{"compound": "B4SbAsP2", "space_group": "Pm, no. 6", "system": "superlattice period 2 + 2", "method": "DFT (r2SCAN)", "formation energy [eV/atom]": -0.10}